DFT results

Task: estimate the DFT-LDA result for the WMoGeSi3(010) surface (Amm2) (9.1 Å thick).
Answer: density of states within about 0.2 eV of the Fermi level 0.485 states/eV per atom

Task: estimate the GGA-PBE result for the TaS(11-20) surface (P-6m2) (9.8 Å thick).
Answer: density of states within about 0.2 eV of the Fermi level 0.651 states/eV per atom